DFT results

formula, symmetry, case, method, core-level binding energy referenced to the VBM [eV], core-level ΔE_b [eV], initial-state shift [eV], BE shift due to core-hole screening [eV]
2H-CuAlO2, P63/mmc, "O 1s core level, reference: IrO2, in space group 136", DFT (r2SCAN), 530.63, 0.63, -1.40, 2.02
sulvanite-type Cu3VTe4, P-43m, "V 2p core level, reference: vanadium, in space group 229", DFT (r2SCAN), 513.38, 1.28, 1.03, 0.26